First-principles data

With PET-OMat-S (machine-learned potential), we obtain for LiScCoH5 (space group P4/nmm, #129) (ε_biax = +3% in the (001) plane) an E(ε) − E(0) of 6.102 meV per atom and a half-trace of the in-plane stress tensor (compression negative) of 3.756 GPa.
Calculations on HfZrTi2Se8 (space group C222) (-2.25% biaxial strain in the (010) plane, other dimensions held) with GFN1-xTB (tight binding) yield an E(ε) − E(0) of 15.73 meV per atom and a half-trace of the in-plane stress tensor (compression negative) of -5.034 GPa.